Calculated properties

When β-Y₂Si₂O₇ is calculated with DFT (r2SCAN), the me* is 0.55 m_0.

We ran DFT (r2SCAN) on Mg₃ZnO₄ (P3m1) and found that its me* is 0.34 m_0.

When an ultrathin sheet of GeSc₂Te₄ (+0.8% uniaxial strain along the shortest lattice vector) is calculated with DFT (PBEsol) (remark: doubtful), the me* is 1.41 m_0.

We ran DFT (PBE) on SrCaHf2O6 (P4/mmm) and found that its me* is 0.48 m_0.

When TaSbO5 (I4mm) (at 5 GPa) is calculated with optB86b-vdW, the me* is 1.10 m_0.

When Hf3ZrO8 (P-42m) (+1% uniaxial strain along [001]) is calculated with DFT (PBE), the me* is 0.94 m_0.

We ran LDA (VWN) on ScGe₂SbTe₅ (P3m1) (remark: doubtful) and found that its me* is 0.26 m_0.

We ran DFT (r2SCAN) on LaYSc₂O₆ (Cm) (+2.25% strain along the [100] axis, no transverse cell relaxation) and found that its me* is 1.46 m_0.

We ran DFT (r2SCAN) on Ta₂O₅ (Pmm2) and found that its me* is 0.59 m_0.

When Na3AlCSe (Ima2) (+1% biaxial strain in the (001) plane) is calculated with WC, the me* is 0.17 m_0.

We ran DFT (r2SCAN) on PbBiFeTiO₆ (Imm2) (-1% biaxial strain parallel to (100)) and found that its me* is 1.64 m_0.

When Cd5S3Se2 (R3m) (-0.75% uniaxial strain along [0001]) is calculated with DFT (PBEsol), the me* is 0.08 m_0.

We ran revTPSS on CsMgBi (P4/nmm) and found that its me* is 0.09 m_0.

We ran DFT (PBEsol) on Pb2ZrSnO6 (P4mm) (+1% biaxial strain in the (110) plane, other dimensions held) and found that its me* is 0.41 m_0.

We ran DFT (r2SCAN) on InGaAl₂O₆ (Cm) (+1.5% shear, axes [001] and [010]) and found that its me* is 0.32 m_0.

When tetragonal LaOF (P4/nmm) is calculated with DFT (PBE), the me* is 1.25 m_0.

We ran DFT (r2SCAN) on BaAlBO₃F₂ (P6̄2c) (+1.5% strain along the [0001] axis, no transverse cell relaxation) and found that its me* is 0.46 m_0.

When tetragonal PbTiO3 (P4mm) (+1% biaxial strain in the (110) plane) is calculated with mBJ (remark: doubtful), the me* is 1.14 m_0.

We ran PBE+U on Zn₂HfSiO₆ (R3) and found that its me* is 0.37 m_0.

We ran DFT (PBE) on CaCd₂Zn₃O₆ (P3m1) and found that its me* is 0.16 m_0.

Experimentally, CdIn2Te4 (I-4) has an electron mass of 0.15 m_e (approximate, thermoelectric power). We ran DFT (PBEsol) on defect chalcopyrite CdIn₂Te₄ (I4̄) and found that its me* is 0.09 m_0.

When Y₃In₄N₇ (C2/m) is calculated with DFT (PBE), the me* is 0.16 m_0.

When Al₄PAs₂Sb (Pmm2) is calculated with DFT (PBEsol), the me* is 0.27 m_0.

When ferroelectric LiNbO₃ (R3c) (+1% strain along the [11̄00] axis, no transverse cell relaxation) is calculated with DFT (PBE) (remark: doubtful), the me* is 1.14 m_0.